1. clean RuAl(110), surface Al atom (bonded to 6 Ru and 3 Al, and to N of the adsorbate; 0.1 Å above the adsorbate-free surface's top heavy atom) beside reacted Sn(NMe2)4 (split into C6H18N3Sn (on Al and Ru) and C2H6N (on Al and Ru)), coverage 1.00 per nm²: r2SCAN ΔSCF on r2SCAN+rVV10 geometries (remark: its lab check passed, but had no case like this; its calibration, in a metal, may not carry over; other products may be lower) core-level Al 2p3/2 binding energy (from the Fermi level, calibrated to one measured line) 72.07 eV
2. WSi₂, (3 3 2̄) free surface, C11b structure, unreconstructed, vicinal to (110), lowest-energy edge termination in PBEsol at midway chemical potentials, whose least coordinated atom is Si with 5 neighbours, with 1 more Si atom per period than the crystal and its terraces would have: r2SCAN+rVV10 on rescaled PBEsol geometries (remark: not checked against measurements) work function 4.37 eV
3. MoSi₂ [I4/mmm, No. 139], platinum on the silicon site: DFT-r2SCAN (remark: not checked against measurements) formation energy relative to that of Pt's most stable site (extreme Mo-rich limit, where a native defect costs no energy) 0.00 eV, formation energy relative to that of Pt's most stable site (extreme Si-rich limit, where a native defect costs no energy) 5.39 eV, formation energy relative to that of Pt's most stable site (chemical potentials midway between their two extremes) 0.96 eV
4. amorphous In-Ga-Zn oxide (In:Ga:Zn = 1:1:4), O atom (bonded to 2 In, 1 Ga and 1 Zn; 3.93 Å from the defect) at an O vacancy holding two H (charge 0; as two H on metals; the missing O was bonded to 1 In and 3 Zn; nearest metals Zn at 1.9 Å, Zn at 2.1 Å, Zn at 2.3 Å, In at 2.6 Å and Zn at 3.1 Å): DFT-r2SCAN (remark: such values missed their lab check; a learned potential made the glass) quadrupole coupling C_Q of ¹⁷O 3.76 MHz, field-gradient asymmetry η 0.19